Computed values

When COOH* → CO* + OH* on Si-terminated Mo5Si3(110) is calculated with harmonic transition-state theory on r²SCAN+rVV10//rev-vdW-DF2 (remark: the same calculation in rev-vdW-DF2 missed its lab check on barriers), the log10 of the forward rate constant in s⁻¹ (200 °C) is 8.6, the log10 of the forward rate constant in s⁻¹ (300 °C) is 9.5, the log10 of the forward rate constant in s⁻¹ (400 °C) is 10.1 and the log10 of the backward rate constant in s⁻¹ (300 °C, per site at unit coverages) is -1.0.
We ran harmonic transition-state theory on r²SCAN+rVV10//rev-vdW-DF2 on MoOF4* + Al* → MoOF3* + AlF* on Mo(110) (remark: the same calculation in rev-vdW-DF2 missed its lab check on barriers) and found that its log10 of the forward rate constant in s⁻¹ (200 °C, per site at unit coverages) is 10.1, its log10 of the forward rate constant in s⁻¹ (300 °C, per site at unit coverages) is 10.6, its log10 of the forward rate constant in s⁻¹ (400 °C, per site at unit coverages) is 11.0 and its log10 of the backward rate constant in s⁻¹ (300 °C, per site at unit coverages) is -1.0.
When the reaction CHCOH* → CCOH* + H* on Cu(111) is calculated with harmonic transition-state theory on RPBE//rev-vdW-DF2, the log10 of the forward rate constant in s⁻¹ (200 °C) is -4.4, the log10 of the forward rate constant in s⁻¹ (300 °C) is -1.3, the log10 of the forward rate constant in s⁻¹ (400 °C) is 0.9, the log10 of the backward rate constant in s⁻¹ (300 °C, per site at unit coverages) is 4.4 and the log10 of the reaction probability per collision from the gas (300 °C) is -9.6.
When *SiH3F → *SiH3 + *F on the Co/Si-terminated CoSi(100) facet is calculated with harmonic transition-state theory on RPBE//rev-vdW-DF2 (remark: the saddle has no imaginary mode on a rigid slab; it probably has a faster way to split), the log10 of the forward rate constant in s⁻¹ (200 °C) is 7.2, the log10 of the forward rate constant in s⁻¹ (300 °C) is 8.0, the log10 of the forward rate constant in s⁻¹ (400 °C) is 8.6, the log10 of the backward rate constant in s⁻¹ (300 °C, per site at unit coverages) is 8.7 and the log10 of the reaction probability per collision from the gas (300 °C) is -2.7.
When the reaction Al(CH3CH(CH2)CH3)2* + TiF4* → Al(CH3CH(CH2)CH3)2F* + TiF3* on Al-terminated γ-TiAl(110) is calculated with harmonic transition-state theory on optB88-vdW//rev-vdW-DF2 (remark: the same calculation in rev-vdW-DF2 missed its lab check on barriers; no saddle was found on the path), the log10 of the forward rate constant in s⁻¹ (200 °C, per site at unit coverages) is 8.6, the log10 of the forward rate constant in s⁻¹ (300 °C, per site at unit coverages) is 9.5, the log10 of the forward rate constant in s⁻¹ (400 °C, per site at unit coverages) is 10.2 and the log10 of the backward rate constant in s⁻¹ (300 °C, per site at unit coverages) is 13.0.
When the reaction CH3CH2CH2CH* → CH3CH2CH2C* + H* on Al/Sc-terminated Al3Sc(111) is calculated with harmonic transition-state theory on optB88-vdW//rev-vdW-DF2 (remark: the same calculation in rev-vdW-DF2 missed its lab check on barriers), the log10 of the forward rate constant in s⁻¹ (200 °C) is 1.8, the log10 of the forward rate constant in s⁻¹ (300 °C) is 3.8, the log10 of the forward rate constant in s⁻¹ (400 °C) is 5.2 and the log10 of the backward rate constant in s⁻¹ (300 °C, per site at unit coverages) is 6.7.
When splitting of chemisorbed CH3NH into adsorbed CH2NH and a hydrogen adatom on Si-terminated Mo3Si(110) is calculated with harmonic transition-state theory on optB88-vdW//rev-vdW-DF2 (remark: the same calculation in rev-vdW-DF2 missed its lab check on barriers), the log10 of the forward rate constant in s⁻¹ (200 °C) is 1.7, the log10 of the forward rate constant in s⁻¹ (300 °C) is 3.6, the log10 of the forward rate constant in s⁻¹ (400 °C) is 4.9 and the log10 of the backward rate constant in s⁻¹ (300 °C, per site at unit coverages) is 9.6.
We ran harmonic transition-state theory on r²SCAN+rVV10//rev-vdW-DF2 on the Rh(CH2CHCH2)3 + H → Rh(CH2CHCH2)2 + CH3CHCH2 reaction with all species adsorbed on Al/Rh-terminated RhAl(110) (remark: the same calculation in rev-vdW-DF2 missed its lab check on barriers; the saddle is only one stage's, and another may be higher; DFT didn't follow the whole path) and found that its log10 of the forward rate constant in s⁻¹ (200 °C, per site at unit coverages) is 2.4, its log10 of the forward rate constant in s⁻¹ (300 °C, per site at unit coverages) is 4.3, its log10 of the forward rate constant in s⁻¹ (400 °C, per site at unit coverages) is 5.7 and its log10 of the backward rate constant in s⁻¹ (300 °C, per site at unit coverages) is -16.2.
When BCl3* dissociation to BCl2* + Cl* at the (111) surface of rhodium is calculated with harmonic transition-state theory on optB88-vdW//rev-vdW-DF2 (remark: the same calculation in rev-vdW-DF2 missed its lab check on barriers), the log10 of the forward rate constant in s⁻¹ (200 °C) is 12.0, the log10 of the forward rate constant in s⁻¹ (300 °C) is 12.1, the log10 of the forward rate constant in s⁻¹ (400 °C) is 12.2, the log10 of the backward rate constant in s⁻¹ (300 °C, per site at unit coverages) is 5.8 and the log10 of the reaction probability per collision from the gas (300 °C) is 0.0.
When SiClCH2CHCH2* → CH2CHCH2* + SiCl* on Si-terminated NiSi2(111) is calculated with harmonic transition-state theory on r²SCAN+rVV10//rev-vdW-DF2 (remark: the same calculation in rev-vdW-DF2 missed its lab check on barriers), the log10 of the forward rate constant in s⁻¹ (200 °C) is 5.9, the log10 of the forward rate constant in s⁻¹ (300 °C) is 7.4, the log10 of the forward rate constant in s⁻¹ (400 °C) is 8.4 and the log10 of the backward rate constant in s⁻¹ (300 °C, per site at unit coverages) is 11.8.
When splitting of chemisorbed AlH2I into adsorbed AlH2 and an iodine adatom on Al-terminated Al3Ta(110) is calculated with harmonic transition-state theory on RPBE//rev-vdW-DF2, the log10 of the forward rate constant in s⁻¹ (200 °C) is 7.3, the log10 of the forward rate constant in s⁻¹ (300 °C) is 8.3, the log10 of the forward rate constant in s⁻¹ (400 °C) is 9.1, the log10 of the backward rate constant in s⁻¹ (300 °C, per site at unit coverages) is 11.1 and the log10 of the reaction probability per collision from the gas (300 °C) is 0.0.
We ran harmonic transition-state theory on optB88-vdW//rev-vdW-DF2 on CHCHCHCHC* + O* → CHCCHCHC* + OH* on Ni(111) (remark: the same calculation in rev-vdW-DF2 missed its lab check on barriers; a much lower path may exist) and found that its log10 of the forward rate constant in s⁻¹ (200 °C, per site at unit coverages) is -0.8, its log10 of the forward rate constant in s⁻¹ (300 °C, per site at unit coverages) is 1.7, its log10 of the forward rate constant in s⁻¹ (400 °C, per site at unit coverages) is 3.5 and its log10 of the backward rate constant in s⁻¹ (300 °C, per site at unit coverages) is 0.5.
We ran harmonic transition-state theory on RPBE//rev-vdW-DF2 on the reaction Me-amd* + O* → CH3NC(CH3)NCH2* + OH* on Ir(111) (Me-amd: N,N'-dimethylacetamidinate) and found that its log10 of the forward rate constant in s⁻¹ (200 °C, per site at unit coverages) is -1.0, its log10 of the forward rate constant in s⁻¹ (300 °C, per site at unit coverages) is 1.3, its log10 of the forward rate constant in s⁻¹ (400 °C, per site at unit coverages) is 3.0 and its log10 of the backward rate constant in s⁻¹ (300 °C, per site at unit coverages) is 1.9.
When the reaction Ru(dmbd)(CO)3* → Ru(CH3C(CH2)C(CH2)CH2)(CO)3* + H* on Ru(10-15) (dmbd: 2,3-dimethylbutadiene) is calculated with harmonic transition-state theory on rev-vdW-DF2 (remark: this method missed its lab check on barriers; it probably has a faster way to split; only an estimate, as no saddle converged), the log10 of the forward rate constant in s⁻¹ (200 °C) is 9.9, the log10 of the forward rate constant in s⁻¹ (300 °C) is 10.5, the log10 of the forward rate constant in s⁻¹ (400 °C) is 11.0, the log10 of the backward rate constant in s⁻¹ (300 °C, per site at unit coverages) is -0.5 and the log10 of the reaction probability per collision from the gas (300 °C) is 0.0.
We ran harmonic transition-state theory on rev-vdW-DF2 on CHNH2(ads) → CHNH(ads) + H(ads) on ε-TaN(10-11) (N termination) (remark: this method missed its lab check on barriers) and found that its log10 of the forward rate constant in s⁻¹ (200 °C) is 6.3, its log10 of the forward rate constant in s⁻¹ (300 °C) is 7.4, its log10 of the forward rate constant in s⁻¹ (400 °C) is 8.2 and its log10 of the backward rate constant in s⁻¹ (300 °C, per site at unit coverages) is -5.1.
When the reaction B2* → 2 B* on Al-terminated θ-CuAl2(001) is calculated with harmonic transition-state theory on optB88-vdW//rev-vdW-DF2 (remark: the same calculation in rev-vdW-DF2 missed its lab check on barriers; the saddle has no imaginary mode on a rigid slab; the surface itself rearranges; the barrier may be too low, as DFT didn't follow the whole path), the log10 of the forward rate constant in s⁻¹ (200 °C) is 2.7, the log10 of the forward rate constant in s⁻¹ (300 °C) is 4.5, the log10 of the forward rate constant in s⁻¹ (400 °C) is 5.8 and the log10 of the backward rate constant in s⁻¹ (300 °C, per site at unit coverages) is 5.9.